Computed values

1. rhombohedral S1 Sc4 (R-3m), at 2 gigapascals: MACE-MPA-0 (machine-learned potential) (remark: without LO-TO splitting) top optical phonon 338 cm⁻¹